Computed values

Cu occupying an interstitial site at a (111) extrinsic fault in Ge (space group No. 227) (charge +1, relative to its lowest site in the bulk) was studied in r2SCAN (VASP) (remark: not checked against measurements), where its site energy at 10.2 Å from the fault center with 4 Ge neighbors equals 0.066 eV and its site energy at 11.5 Å from the fault center with 6 Ge neighbors equals 0.007 eV.
Se solute atom at an P lattice site, coherent TB on (111), in InP (space group No. 216) (a rotation twin, charge +1, relative to its site in the bulk on the polar fault's lower-energy side) was studied in HSE06 on r2SCAN geometries (VASP) (remark: not checked against measurements; uncertain by about 0.005 eV from the potential step across the fault), where its E_site at d = 1.3 Å from the fault center (cation-face side, hexagonal layer) equals -0.006 eV and its relative defect energy ΔE at a cubic (k) site 2.1 Å from the fault mid-plane towards the anion-polar face equals 0.015 eV.
Si-site Te at the (111) ISF in Si (space group No. 227) (charge 0, relative to its site in the bulk) was studied in r2SCAN (VASP) (remark: not checked against measurements), where its site energy at 0.4 Å from the fault center (hexagonal stacking) equals -0.165 eV, its site energy at 2.8 Å from the fault center (hexagonal stacking) equals 0.047 eV, its segregation energy in a cubic-stacked layer 3.6 Å from the fault centre equals -0.103 eV, its segregation energy in a cubic-stacked layer 5.9 Å from the fault centre equals 0.046 eV and its segregation energy in a cubic-stacked layer 9.8 Å from the fault centre equals -0.005 eV.
Within PBEsol on rescaled r2SCAN geometries (VASP), Tl substituting for Ga at the (110) antiphase boundary in GaP (space group No. 216) (after sliding sideways from the ideal structure, charge 0, relative to its site in the bulk) (remark: not checked against measurements; the reference site may not be converged) is found to have a site energy at 0.9 Å from the fault center with 3 P and 1 Ga neighbors of -0.238 eV and a site energy at 2.9 Å from the fault center with 4 P neighbors of -0.108 eV.
Within PBEsol on rescaled r2SCAN geometries (VASP), substitutional B on the Si site at the (4,4) quadruple Shockley stacking fault on the (0001) plane in SiC (space group No. 186) (4H polytype, Zhdanov numbers counted towards the Si face, charge -1, relative to its hexagonal site in the bulk on the polar fault's lower-energy side) (remark: not checked against measurements; uncertain by about 0.01 eV from the potential step across the fault) is found to have a segregation energy E_seg (negative if favourable) in locally hexagonal stacking, 0.9 Å from the fault centre on the anion-face side of 0.131 eV, an E_seg (cubic stacking, 1.6 Å from the fault midplane toward the cation face) of 0.160 eV and an E_seg (cubic stacking, 4.1 Å from the fault midplane toward the cation face) of 0.109 eV.
Within DFT (PBEsol), the Ag solute atom at the (111) surface of Cu (space group No. 225) (unreconstructed, with the A step (close-packed, with a square microfacet), on the vicinal (557) surface with terraces 12.4 Å wide, one Ag per 7.6 Å of step, relative to Ag in place of a top-layer Cu atom in the terrace's middle) (remark: not checked against measurements) is found to have an E_site (solute replacing Cu at the step edge) of -0.17 eV, a site energy for substitution of a top-layer Cu atom at the foot of the step of 0.05 eV, an E_site (solute adatom attached to the step, μ_Cu = E_bulk per atom) of -0.03 eV and a site energy of the solute adsorbed on the terrace, with a bulk reservoir for the extra copper atom of 0.50 eV.
Y on Ga's site at the intrinsic stacking fault on (111) in GaAs (space group F-43m) (charge 0, relative to its site in the bulk) was studied in PBEsol on rescaled r2SCAN geometries (VASP) (remark: not checked against measurements), where its E_site at d = 0.4 Å from the fault center (cation-face side, hexagonal layer) equals -0.189 eV and its segregation energy E_seg (negative if favourable) in locally hexagonal stacking, 2.9 Å from the fault centre on the anion-face side equals -0.086 eV.
Hydrogen interstitial at an intrinsic-type stacking fault with (111) fault plane in Ag (space group No. 225) (relative to its lowest site in the bulk) was studied in PBEsol on rescaled r2SCAN geometries (VASP) (remark: not checked against measurements), where its site energy at 0.0 Å from the fault center with 6 Ag neighbors equals -0.027 eV.
Sn on In's site at the intrinsic stacking fault on (111) in InAs (space group F-43m) (charge +1, relative to its site in the bulk on the polar fault's lower-energy side) was studied in HSE06 on r2SCAN geometries (VASP) (remark: not checked against measurements; uncertain by about 0.005 eV from the potential step across the fault), where its E_site at d = 0.4 Å from the fault center (cation-face side, hexagonal layer) equals 0.015 eV, its segregation energy E_seg (negative if favourable) in locally hexagonal stacking, 3.1 Å from the fault centre on the anion-face side equals 0.032 eV and its E_seg (cubic stacking, 4.0 Å from the fault midplane toward the cation face) equals -0.001 eV.
Al-site Zr at the (111) ISF in Al (space group No. 225) (relative to its site in the bulk) was studied in r2SCAN (VASP) (remark: not checked against measurements; the reference site may not be converged), where its site energy at 1.2 Å from the fault center (hexagonal stacking) equals -0.232 eV, its segregation energy in a cubic-stacked layer 3.5 Å from the fault centre equals -0.143 eV, its segregation energy in a cubic-stacked layer 5.8 Å from the fault centre equals 0.026 eV and its segregation energy in a cubic-stacked layer 10.4 Å from the fault centre equals -0.043 eV.
Sb-site Te at the (111) ISF in InSb (space group No. 216) (charge +1, relative to its site in the bulk on the polar fault's lower-energy side) was studied in PBEsol on rescaled r2SCAN geometries (VASP) (remark: not checked against measurements; uncertain by about 0.005 eV from the potential step across the fault), where its segregation energy E_seg (negative if favourable) in locally hexagonal stacking, 0.5 Å from the fault centre on the anion-face side equals -0.023 eV and its E_site at d = 3.3 Å from the fault center (cation-face side, hexagonal layer) equals -0.011 eV.
Within HSE06 on r2SCAN geometries (VASP), Ti on Al's site at the intrinsic stacking fault on (111) in AlSb (space group F-43m) (charge +1, relative to its site in the bulk on the polar fault's lower-energy side) (remark: not checked against measurements; uncertain by about 0.005 eV from the potential step across the fault) is found to have an E_site at d = 0.5 Å from the fault center (cation-face side, hexagonal layer) of -0.044 eV and a segregation energy E_seg (negative if favourable) in locally hexagonal stacking, 3.1 Å from the fault centre on the anion-face side of -0.038 eV.
Ta solute atom at an Sc lattice site, coherent TB on (111), in Al₃Sc (space group No. 221) (a mirror twin, relative to its site in the bulk) was studied in PBEsol on rescaled r2SCAN geometries (VASP) (remark: not checked against measurements; the reference site may not be converged), where its site energy at 0.0 Å from the fault center with 12 Al neighbors equals 0.085 eV and its site energy at 2.3 Å from the fault center with 12 Al neighbors equals 0.004 eV.
Mo on Ru's site at the intrinsic stacking fault on (111) in Ru (space group Fm-3m) (relative to its site in the bulk) was studied in r2SCAN (VASP) (remark: not checked against measurements), where its site energy at 1.1 Å from the fault center (hexagonal stacking) equals -0.012 eV, its segregation energy in a cubic-stacked layer 3.2 Å from the fault centre equals 0.006 eV, its segregation energy in a cubic-stacked layer 5.4 Å from the fault centre equals -0.013 eV and its segregation energy in a cubic-stacked layer 9.8 Å from the fault centre equals 0.012 eV.